{"compound": "Si(SO4)2", "space_group": "P-3", "system": "scheme: MBD, parts: layers", "method": "HSE06 without dispersion (on r²SCAN+D4's structures)", "exfoliation energy per unit area from dispersion-uncorrected HSE06 [meV/Å²]": -5.4}